Simulation summary

ZrTiGe2 (space group Amm2) | LDA | formation energy from the elements: -0.6 eV atom⁻¹
rhombohedral BiRuO$_{3}$ (space group R3c) | MACE-MPA-0 (machine-learned potential) | formation energy from the elements: -1.1 eV atom⁻¹
tetragonal Cs$_{2}$CdPbBr$_{6}$ (space group P4/mmm), 2/2 superlattice | PBEsol | formation energy from the elements: -1.4 eV atom⁻¹
hexagonal CsCaCl$_{3}$ (cesium calcium chloride) (space group P6$_{3}$/mmc) | BLYP (remark: doubtful: it includes the strain energy of another functional's geometry) | formation energy from the elements: -2.5 eV atom⁻¹
trigonal In$_{2}$MnAlO$_{6}$ (space group P$\bar{3}$m1), 2/2 superlattice | r2SCAN (remark: doubtful: it includes the strain energy of another functional's geometry) | formation energy from the elements: -2.3 eV atom⁻¹
TaW3 (space group R-3m) | PET-OMAD-S (machine-learned potential) | formation energy from the elements: -0.1 eV atom⁻¹
InAlAsBi (space group Pmm2) | PBEsol | formation energy from the elements: -0.1 eV atom⁻¹
monoclinic HfTiNb$_{2}$N$_{4}$ (space group P2/m) | LAK (remark: doubtful: it includes the strain energy of another functional's geometry) | formation energy from the elements: -1.4 eV atom⁻¹
trigonal Si$_{3}$Sn (space group P3m1) | r2SCAN | formation energy from the elements: 0.2 eV atom⁻¹
TaNb3C4 (space group Pmm2) | PBE | formation energy from the elements: -0.5 eV atom⁻¹
monoclinic Ga$_{2}$AlInO$_{6}$ (space group Pm), 2/2 superlattice | PBEsol | formation energy from the elements: -2.1 eV atom⁻¹
trigonal HfCrN$_{2}$ (space group P$\bar{3}$m1) | LDA (remark: doubtful: it includes the strain energy of another functional's geometry) | formation energy from the elements: -1.1 eV atom⁻¹